{"formula": "monoclinic ZrO2", "case": "Ru atom occupying a Zr lattice site (RuZr), charge -3, spin 1/2, about C1 symmetry, nucleus: Zr with 7 O at 2.01 to 2.30 Å and 1 Ru at 2.79 Å, 2.79 Å from the atom with the most spin", "xc": "r2SCAN on HSE06 geometries", "remark": "hardly checked against measurements for such a metal; this charge is never the stable one; the isotropic part is numerically unsure by about 3 MHz; the isotropic part lacks core polarization; in a test radical the isotropic part was over 25% off the all-electron value", "a_iso(⁹¹Zr) [MHz]": 2.00}